DFT results

formula  symmetry  system  experiment  functional  remark  electron effective mass [electron masses]
ordered Mg0.5Zn0.5O  No. 122  (001) in-plane biaxial strain of -0.75%  -  LAK  -  0.31
XeC2O4F2  C2/m  at 0.5 GPa  -  r2SCAN+D3(BJ)  -  2.04
cubic Hf3N4  No. 220  +2.4% strain along [111], no Poisson relaxation  -  r2SCAN meta-GGA  -  0.41
SnTi2HfS8  No. 156  at a pressure of 2 GPa  -  rVV10  doubtful: the gap is so narrow that the bands may be inverted  1.03
C  No. 12  +1% strain along [100], no Poisson relaxation  unstrained C (diamond, Fd-3m): electron mass = 0.386 m_e (single crystal, conductivity, time-resolved cyclotron resonance)  vdW-DF2  -  0.47
SiGeO4  I-4  +5.4% shear strain between [100] and [001]  -  LMBJ  -  0.74
TaRb3Se4  No. 217  -  -  rMGGAC  -  0.99
ordered Al0.5Ga0.5Te  No. 8  -  -  vdW-DF2  doubtful  0.28
SrAsH  No. 160  (0001) in-plane biaxial strain of +1.5%  -  r2SCAN-L  -  0.40
Sb2SeO6  No. 68  -  -  DFT (PBEsol)  -  0.53
Ga2STe2  No. 44  (100) in-plane biaxial strain of +0.75%  -  optB88-vdW  -  0.17
CH4N2S  No. 14  at a pressure of 2 GPa  -  HSE06+D3  -  0.89